Computed values

Calculations on galaxite (MnAl₂O₄) with r2SCAN+U+rVV10 yield a maximum local magnetic moment of 4.00 μB, a saturation magnetisation μ_0M_s of 0.00 T and an energy of the lowest non-ferromagnetic order relative to the ferromagnetic state of -30 meV per magnetic atom. Experiment gives MnAl2O4 (Fd-3m) an ordered moment of 3.7 μB (spinel, for Mn, neutron diffraction).
Calculations on LaRh₂As₂ (P4/nmm) with r2SCAN meta-GGA yield a density ρ of 8.81 g/cm3, an energy above the convex hull of competing phases of -16 meV/atom, a crystal binding energy relative to isolated atoms of 5.18 eV atom⁻¹ and a DOS at the Fermi level of 0.52 per eV per atom.
Calculations on LaIrAl (P4/nmm) with DFT (PBE) yield a density ρ of 8.56 g/cm3, an energy above the convex hull of competing phases of 81 meV/atom, a crystal binding energy relative to isolated atoms of 5.74 eV atom⁻¹ and a DOS at the Fermi level of 0.75 per eV per atom.
Calculations on W₃IrB₃ (Cmcm) with r2SCAN meta-GGA yield a net magnetic moment μ of 0.0 μ_B/atom.